At the r2SCAN level, a neutral Al vacancy in ZrRhAl2 (P4/mmm) (32-atom cell, from the pure elements) shows a ΔEf of 2.95 eV.
At the LDA level, beryllium replacing lithium in LiB6C (Amm2, No. 38) (1/8 substitution) (remark: doubtful) shows a total magnetic moment per cell of 0.001 μB and a largest local spin magnetic moment μ_spin of 0.000 μB.